First-principles data

r2SCAN+rVV10 run on a free-standing (101) film of 5 cation layers cut from polar orthorhombic (Pca21) Hf0.5Zr0.5O2, polar axis c, Hf and Zr in alternate planes, bare (remark: this method missed its lab check; it may have no barrier to the lower form; only metastable) finished: change from the bulk in the spacing between cation layers 1 and 2 (counted from the polarization's positive face) = -26.1 %, change from the bulk in the spacing between cation layers 2 and 3 (counted from the polarization's positive face) = 14.1 %, change from the bulk in the spacing between cation layers 3 and 4 (counted from the polarization's positive face) = 1.5 %, change from the bulk in the spacing between cation layers 4 and 5 (counted from the polarization's positive face) = -11.9 %
r2SCAN+rVV10 run on antipolar Pbca HfO2 (001) slab in vacuum (6 cation layers), indexed on a 10.0 × 5.2 × 5.0 Å cell, with 2 H2O taken up on each face per 52 Å² cell (remark: not checked against measurements; sensitive to the arrangement of H) finished: change from the bulk in the spacing between cation layers 1 and 2 (counted from the face with the higher vacuum level) = -9.2 %, change from the bulk in the spacing between cation layers 2 and 3 (counted from the face with the higher vacuum level) = 2.5 %, change from the bulk in the spacing between cation layers 3 and 4 (counted from the face with the higher vacuum level) = 0.4 %, change from the bulk in the spacing between cation layers 4 and 5 (counted from the face with the higher vacuum level) = 2.5 %, change from the bulk in the spacing between cation layers 5 and 6 (counted from the face with the higher vacuum level) = -9.5 %
r2SCAN+rVV10 run on vacuum-separated ZrO2 (011) slab containing 8 cation layers and constructed from the monoclinic structure (space group P21/c), at -1.5% biaxial strain, bare (remark: this method missed its lab check) finished: change from the bulk in the spacing between cation layers 1 and 2 (counted from the surface, mean of both faces) = -8.8 %, change from the bulk in the spacing between cation layers 2 and 3 (counted from the surface, mean of both faces) = 1.0 %, change from the bulk in the spacing between cation layers 3 and 4 (counted from the surface, mean of both faces) = 0.4 %, change from the bulk in the spacing between cation layers 4 and 5 (counted from the surface, mean of both faces) = -0.1 %
r2SCAN+rVV10 run on a free-standing (100) film of 6 cation layers cut from θ (C2/m) Al2O3, indexed on a 11.8 × 2.9 × 5.6 Å cell, 2×1 cell, with 1 NH3 taken up on each face per 33 Å² cell (remark: not checked against measurements) finished: change from the bulk in the spacing between cation layers 1 and 2 (counted from the surface, mean of both faces) = 0.0 %, change from the bulk in the spacing between cation layers 2 and 3 (counted from the surface, mean of both faces) = -0.6 %, change from the bulk in the spacing between cation layers 3 and 4 (counted from the surface, mean of both faces) = 0.0 %